First-principles data

| crystal | space group | system | theory | width of Eu²⁺'s emission band at 300 K [meV] |
|---|---|---|---|---|
| larnite (Ca₂SiO₄) | - | - | a calculation of Eu²⁺'s light (r2SCAN+U ΔSCF and a learned potential's force constants) | 437 |
| Ca₄LaO(BO₃)₃ | #8 | site: Ca1 | a calculation of Eu²⁺'s light (r2SCAN+U ΔSCF and a learned potential's force constants) | 545 |